crystal & functional & interface energy E$_{int}$ [J m-2] \\
\hline
Ti3Au on Ge(111) & r²SCAN & -0.06 \\
film of Er$_{3}$Si$_{5}$ on GaP(001) & r²SCAN & -0.04 \\
TiC on Ga2AsSb(001) & r²SCAN & 1.05 \\
Rh2Si on BAs(001) & r²SCAN & 0.98 \\
film of ScIn$_{3}$ on SiGe(001) & r²SCAN & 0.64 \\
film of Zr on InP(001) & r²SCAN & -2.11 \\
film of Y$_{5}$Sn$_{3}$ on InAs(001) & r²SCAN & -1.07 \\
film of W$_{5}$Si$_{3}$ on AlGaN$_{2}$(10$\bar{1}$0) & r²SCAN & 1.95 \\
film of Pt$_{7}$Cu on 6H-SiC(0001) & r²SCAN & -0.75 \\
film of Pd$_{5}$In$_{3}$ on Cd$_{2}$SeTe(110) & r²SCAN & 0.65 \\
film of Sr on ZnO(0001) & r²SCAN & -3.68 \\
film of Sn$_{4}$As$_{3}$ on ZnO(0001) & r²SCAN & 1.17 \\
film of Sb on AlAs(110) & r²SCAN & 0.66 \\
film of RuGa on 6H-SiC(000$\bar{1}$) & r²SCAN & 1.52 \\
OsB2 on AlN(0001) & r²SCAN & 2.04 \\
film of HfOs on 6H-SiC(000$\bar{1}$) & r²SCAN & 2.63 \\
Ti2N on CdS(10-10) & r²SCAN & 0.08 \\
film of RuAl on Si(111) & r²SCAN & 0.26 \\
film of Cd on c-BN(110) & r²SCAN & 3.17 \\
film of Ta$_{5}$Si$_{3}$ on Si(001), with W segregated at the interface & r²SCAN & 1.52 \\
YAg on ZnO(10-10) & r²SCAN & -4.64 \\
film of Ru$_{2}$P on AlN(10$\bar{1}$0) & r²SCAN & 2.18 \\
film of Hf$_{2}$Au on β-Ga$_{2}$O$_{3}$(100) & r²SCAN & -3.68 \\
film of Zn on 4H-SiC(0001) & r²SCAN & 1.65 \\
YGa on Ge(110) & r²SCAN & -0.89 \\
film of TiGa$_{3}$ on In$_{2}$AsP(110) & r²SCAN & 1.05 \\
Ag3Sb on 6H-SiC(000-1) & r²SCAN & 1.83 \\
film of AuCu$_{3}$ on Ge(111) & r²SCAN & 0.74 \\
film of ScCu on Si(001) & r²SCAN & -0.91 \\
Pt3In on CdTe(110) & r²SCAN & 0.75 \\
film of NiZn on CdZnTe$_{2}$(001) & r²SCAN & 0.93 \\
film of RhBi on ZnO(000$\bar{1}$) & r²SCAN & 1.26 \\